Relaxed structures from a DFT study of the reaction Sn (adatom) + In (top layer) → Sn (top layer) + In (adatom) (incorporation of an adatom) on clean InAs(110)

They can include metastable forms and reference structures, such as a clean host or a free molecule. Learned potentials proposed many of the starting structures, and made any amorphous part.

A slab (As30H12In30Sn), relaxed in r2SCAN+rVV10 with the first 24 atoms held:
73
Lattice="12.9031 0 0 0 12.1652 0 0 0 25" pbc="T T F"
H 0 1.01 6
H 4.301 1.01 6
H 8.602 1.01 6
H 0 7.093 6
H 4.301 7.093 6
H 8.602 7.093 6
H 2.151 3.679 6.18
H 6.452 3.679 6.18
H 10.753 3.679 6.18
H 2.151 9.761 6.18
H 6.452 9.761 6.18
H 10.753 9.761 6.18
In 0 0 7.429
In 4.301 0 7.429
In 8.602 0 7.429
As 2.151 4.562 7.429
As 6.452 4.562 7.429
As 10.753 4.562 7.429
In 0 6.083 7.429
In 4.301 6.083 7.429
In 8.602 6.083 7.429
As 2.151 10.645 7.429
As 6.452 10.645 7.429
As 10.753 10.645 7.429
In 2.135 2.946 9.531
In 6.467 2.946 9.531
In 10.752 2.958 9.544
In 2.152 9.024 9.527
In 6.45 9.024 9.528
In 10.753 9.042 9.544
As 4.301 1.443 9.59
As 8.611 1.42 9.611
As 12.894 1.42 9.611
As 4.301 7.502 9.605
As 8.609 7.508 9.612
As 12.897 7.508 9.612
As 2.129 4.426 11.714
As 6.473 4.427 11.714
In 4.301 5.913 11.688
In 8.613 5.971 11.732
In 12.892 5.971 11.732
As 2.152 10.528 11.708
As 6.45 10.528 11.708
As 10.753 10.528 11.741
In 0.003 12.066 11.742
In 4.301 12.062 11.69
In 8.599 12.066 11.743
As 10.753 4.415 11.753
As 4.301 1.5 13.803
As 4.301 7.408 13.826
As 0.05 1.442 13.9
As 8.553 1.442 13.9
As 0.013 7.51 13.885
As 8.589 7.51 13.885
In 2.207 8.993 13.877
In 6.395 8.993 13.877
In 10.753 9.015 13.938
In 10.753 2.922 13.983
In 2.183 3.066 14.004
In 6.419 3.065 14.003
In 8.63 11.593 15.548
In 12.874 11.593 15.547
In 4.301 11.71 15.474
In 0.028 5.531 15.601
In 8.576 5.531 15.601
Sn 4.302 6.155 16.196
As 2.209 10.333 16.198
As 6.393 10.333 16.198
As 10.753 4.251 16.281
As 2.257 4.37 16.282
As 6.347 4.369 16.282
As 10.752 10.277 16.294
In 4.302 8.825 17.931

A slab (As30H12In30Sn), relaxed in r2SCAN+rVV10 with the first 24 atoms held:
73
Lattice="12.9031 0 0 0 12.1652 0 0 0 25" pbc="T T F"
H 0 1.01 6
H 4.301 1.01 6
H 8.602 1.01 6
H 0 7.093 6
H 4.301 7.093 6
H 8.602 7.093 6
H 2.151 3.679 6.18
H 6.452 3.679 6.18
H 10.753 3.679 6.18
H 2.151 9.761 6.18
H 6.452 9.761 6.18
H 10.753 9.761 6.18
In 0 0 7.429
In 4.301 0 7.429
In 8.602 0 7.429
As 2.151 4.562 7.429
As 6.452 4.562 7.429
As 10.753 4.562 7.429
In 0 6.083 7.429
In 4.301 6.083 7.429
In 8.602 6.083 7.429
As 2.151 10.645 7.429
As 6.452 10.645 7.429
As 10.753 10.645 7.429
In 2.152 2.94 9.526
In 10.749 2.943 9.531
In 6.455 2.954 9.535
In 2.174 9.029 9.533
In 6.442 9.038 9.542
In 10.734 9.032 9.533
As 4.309 1.425 9.61
As 8.597 1.42 9.612
As 12.902 1.417 9.608
As -0.001 7.533 9.586
As 4.308 7.495 9.62
As 8.591 7.507 9.611
As 6.458 4.442 11.719
As 2.152 4.467 11.683
As 10.754 4.456 11.704
In -0.001 5.992 11.687
In 8.599 5.985 11.741
As 2.181 10.498 11.732
As 10.716 10.508 11.728
In 0 11.976 11.679
In 4.317 12.049 11.725
In 8.573 12.054 11.738
In 4.317 5.977 11.765
As 6.447 10.479 11.764
As 0.013 1.399 13.784
As 0.024 7.63 13.777
As 4.295 1.44 13.87
As 8.555 1.46 13.87
In 10.755 2.915 13.865
In 2.156 2.982 13.866
As 8.619 7.477 13.929
In 6.399 3.031 13.97
As 4.295 7.363 13.988
In 6.402 8.964 13.988
In 2.259 9.054 13.982
In 10.735 9.086 13.985
In 12.891 5.681 15.438
In 8.495 5.47 15.616
In 4.311 11.631 15.574
In 8.586 11.636 15.552
In 0 11.72 15.685
As 2.089 4.327 16.16
As 10.83 4.279 16.183
As 6.338 4.239 16.304
As 6.452 10.327 16.276
As 2.158 10.36 16.297
As 10.742 10.373 16.298
Sn 4.327 6.11 16.432
In 0.156 2.398 16.956

A slab (As30H12In30Sn), relaxed in r2SCAN+rVV10 with the first 24 atoms held:
73
Lattice="12.9031 0 0 0 12.1652 0 0 0 25" pbc="T T F"
H 0 1.01 6
H 4.301 1.01 6
H 8.602 1.01 6
H 0 7.093 6
H 4.301 7.093 6
H 8.602 7.093 6
H 2.151 3.679 6.18
H 6.452 3.679 6.18
H 10.753 3.679 6.18
H 2.151 9.761 6.18
H 6.452 9.761 6.18
H 10.753 9.761 6.18
In 0 0 7.429
In 4.301 0 7.429
In 8.602 0 7.429
As 2.151 4.562 7.429
As 6.452 4.562 7.429
As 10.753 4.562 7.429
In 0 6.083 7.429
In 4.301 6.083 7.429
In 8.602 6.083 7.429
As 2.151 10.645 7.429
As 6.452 10.645 7.429
As 10.753 10.645 7.429
In 2.137 2.946 9.535
In 6.458 2.939 9.521
In 10.757 2.958 9.545
In 2.148 9.029 9.533
In 6.452 9.018 9.518
In 10.758 9.039 9.542
As 4.295 1.434 9.599
As 8.612 1.427 9.604
As 12.897 1.417 9.615
As 4.297 7.505 9.608
As 8.611 7.507 9.613
As 12.901 7.503 9.613
As 2.133 4.418 11.73
As 6.458 4.434 11.688
In 4.286 5.925 11.7
In 8.614 5.957 11.729
In 12.896 5.964 11.733
As 2.141 10.509 11.731
As 10.769 10.518 11.744
As 6.454 10.557 11.671
In 4.275 12.057 11.706
In 8.629 12.064 11.725
As 10.755 4.417 11.753
In 0.01 12.078 11.76
As 4.301 7.419 13.845
In 6.412 9 13.795
As 4.3 1.44 13.855
As 0.04 1.477 13.912
As 8.584 1.454 13.867
In 6.426 3.02 13.925
As 0 7.505 13.88
As 8.583 7.474 13.885
In 2.185 8.995 13.93
In 10.732 9.008 13.948
In 10.753 2.976 14.012
In 2.207 3.054 14.024
In 4.186 11.623 15.525
In 8.672 11.62 15.517
In 12.899 11.613 15.54
In 0.037 5.565 15.631
In 8.572 5.591 15.765
As 6.429 10.375 16.117
As 6.36 4.251 16.214
Sn 4.381 6.083 16.176
As 10.774 4.274 16.331
As 2.274 4.391 16.317
As 2.117 10.271 16.278
As 10.762 10.298 16.283
In 6.737 7.727 17.24

A slab (As30H12In30Sn), relaxed in r2SCAN+rVV10 with the first 24 atoms held:
73
Lattice="12.9031 0 0 0 12.1652 0 0 0 25" pbc="T T F"
H 0 1.01 6
H 4.301 1.01 6
H 8.602 1.01 6
H 0 7.093 6
H 4.301 7.093 6
H 8.602 7.093 6
H 2.151 3.679 6.18
H 6.452 3.679 6.18
H 10.753 3.679 6.18
H 2.151 9.761 6.18
H 6.452 9.761 6.18
H 10.753 9.761 6.18
In 0 0 7.429
In 4.301 0 7.429
In 8.602 0 7.429
As 2.151 4.562 7.429
As 6.452 4.562 7.429
As 10.753 4.562 7.429
In 0 6.083 7.429
In 4.301 6.083 7.429
In 8.602 6.083 7.429
As 2.151 10.645 7.429
As 6.452 10.645 7.429
As 10.753 10.645 7.429
In 2.16 2.947 9.532
In 6.459 2.959 9.543
In 10.738 2.955 9.54
In 2.162 9.018 9.521
In 6.444 9.032 9.534
In 10.747 9.025 9.528
As 4.311 1.427 9.607
As 8.598 1.418 9.613
As 12.9 1.444 9.586
As -0.001 7.505 9.613
As 4.308 7.496 9.617
As 8.594 7.506 9.614
As 2.176 4.432 11.712
As 6.46 4.411 11.748
As 10.727 4.432 11.734
In 0.003 5.918 11.7
In 4.322 5.961 11.748
In 8.587 5.979 11.743
As 2.149 10.532 11.693
As 6.449 10.504 11.739
As 10.751 10.535 11.705
In 0 12.069 11.688
In 4.31 12.053 11.721
In 8.587 12.058 11.742
As 0.039 1.571 13.752
In 2.21 8.978 13.838
As 4.286 1.42 13.886
As 8.571 1.426 13.904
As 4.295 7.385 13.94
As 0.021 7.459 13.859
As 8.601 7.501 13.909
In 6.393 8.964 13.919
In 10.774 8.997 13.865
In 6.401 3.023 14.041
In 10.721 2.981 13.977
In 2.223 3.096 14.013
In 0.005 11.784 15.393
In 8.551 11.575 15.549
In 8.536 5.511 15.628
In 4.399 11.602 15.565
In 0.037 5.511 15.709
As 2.086 10.399 16.142
As 10.858 10.377 16.179
As 10.726 4.248 16.301
As 2.272 4.336 16.302
As 6.325 4.344 16.295
As 6.463 10.212 16.306
Sn 4.293 6.194 16.405
In 0.121 8.424 16.985

A slab (As30H12In30Sn), relaxed in r2SCAN+rVV10 with the first 24 atoms held:
73
Lattice="12.9031 0 0 0 12.1652 0 0 0 25" pbc="T T F"
H 0 1.01 6
H 4.301 1.01 6
H 8.602 1.01 6
H 0 7.093 6
H 4.301 7.093 6
H 8.602 7.093 6
H 2.151 3.679 6.18
H 6.452 3.679 6.18
H 10.753 3.679 6.18
H 2.151 9.761 6.18
H 6.452 9.761 6.18
H 10.753 9.761 6.18
In 0 0 7.429
In 4.301 0 7.429
In 8.602 0 7.429
As 2.151 4.562 7.429
As 6.452 4.562 7.429
As 10.753 4.562 7.429
In 0 6.083 7.429
In 4.301 6.083 7.429
In 8.602 6.083 7.429
As 2.151 10.645 7.429
As 6.452 10.645 7.429
As 10.753 10.645 7.429
In 6.441 2.947 9.532
In 2.144 2.959 9.544
In 10.767 2.954 9.54
In 2.159 9.032 9.534
In 6.439 9.018 9.521
In 10.758 9.025 9.528
As 0.004 1.419 9.613
As 4.291 1.427 9.607
As 8.606 1.444 9.586
As 0.008 7.506 9.614
As 4.294 7.495 9.617
As 8.603 7.505 9.613
As 2.142 4.411 11.749
As 6.425 4.432 11.712
As 10.779 4.432 11.734
In 8.599 5.916 11.697
In 0.015 5.978 11.742
As 2.153 10.505 11.739
As 6.453 10.533 11.692
As 10.755 10.535 11.705
In 0.015 12.059 11.743
In 4.292 12.053 11.722
In 8.603 12.069 11.688
In 4.28 5.961 11.751
As 8.564 1.57 13.753
In 6.392 8.98 13.837
As 0.03 1.427 13.905
As 4.316 1.42 13.887
As 4.308 7.387 13.94
As 0.001 7.502 13.907
As 8.581 7.462 13.853
In 2.209 8.964 13.918
In 10.732 8.999 13.865
In 2.202 3.024 14.044
In 10.783 2.983 13.979
In 6.38 3.097 14.015
In 8.599 11.783 15.394
In 0.05 11.574 15.548
In 0.066 5.512 15.627
In 4.201 11.602 15.565
In 8.57 5.52 15.703
As 6.516 10.4 16.14
As 10.647 10.375 16.181
As 2.279 4.347 16.293
As 6.336 4.34 16.298
As 10.779 4.252 16.301
As 2.138 10.211 16.305
Sn 4.312 6.196 16.404
In 8.475 8.422 16.983

A slab (As30H12In30Sn), relaxed in r2SCAN+rVV10 with the first 24 atoms held:
73
Lattice="12.9031 0 0 0 12.1652 0 0 0 25" pbc="T T F"
H 0 1.01 6
H 4.301 1.01 6
H 8.602 1.01 6
H 0 7.093 6
H 4.301 7.093 6
H 8.602 7.093 6
H 2.151 3.679 6.18
H 6.452 3.679 6.18
H 10.753 3.679 6.18
H 2.151 9.761 6.18
H 6.452 9.761 6.18
H 10.753 9.761 6.18
In 0 0 7.429
In 4.301 0 7.429
In 8.602 0 7.429
As 2.151 4.562 7.429
As 6.452 4.562 7.429
As 10.753 4.562 7.429
In 0 6.083 7.429
In 4.301 6.083 7.429
In 8.602 6.083 7.429
As 2.151 10.645 7.429
As 6.452 10.645 7.429
As 10.753 10.645 7.429
In 2.144 2.936 9.518
In 6.458 2.936 9.518
In 10.753 2.957 9.542
In 2.149 9.025 9.532
In 6.453 9.025 9.531
In 10.753 9.045 9.546
As 4.301 1.421 9.606
As 8.612 1.418 9.613
As 12.894 1.418 9.613
As 4.301 7.511 9.605
As 8.611 7.51 9.612
As 12.895 7.51 9.612
As 10.753 4.441 11.74
As 2.146 4.469 11.663
As 6.457 4.469 11.663
In 4.301 5.983 11.735
In 8.61 5.988 11.744
In 12.895 5.988 11.744
As 2.128 10.497 11.73
As 6.475 10.497 11.73
In 4.301 11.986 11.68
In 8.612 12.048 11.735
In 12.894 12.048 11.736
As 10.753 10.487 11.768
As 4.302 1.4 13.797
As 0.044 1.457 13.866
As 8.559 1.457 13.866
In 10.753 2.917 13.928
In 2.206 3.014 13.858
In 6.397 3.014 13.857
As 0.041 7.477 13.937
As 4.301 7.468 13.885
As 8.562 7.477 13.937
In 10.753 8.983 13.998
In 2.209 9.054 13.978
In 6.393 9.054 13.977
In 0.007 11.63 15.546
In 8.596 11.629 15.546
In 8.626 5.468 15.625
In 12.88 5.467 15.625
In 4.301 11.736 15.718
As 2.352 4.405 16.107
As 6.252 4.404 16.107
As 10.753 4.125 16.318
Sn 4.301 6.336 16.329
As 2.151 10.356 16.295
As 6.452 10.356 16.295
As 10.753 10.354 16.271
In 4.302 2.446 16.972
